Simulation summary

| Formula | Space group | Functional | Result |
|---|---|---|---|
| TiPd5Au4 | C2/m, no. 12 | r²SCAN | Ti 3d partial density of states at the Fermi level per eV per Ti atom 1.11; Pd 4d partial density of states at the Fermi level per eV per Pd atom 0.31; Au 5d partial density of states at the Fermi level per eV per Au atom 0.10 |
| Nd6Si4S17 | P-1, no. 2 | r²SCAN | stiffness matrix element C45 -1.9 GPa; stiffness matrix element C46 -2.1 GPa; stiffness matrix element C56 4.8 GPa |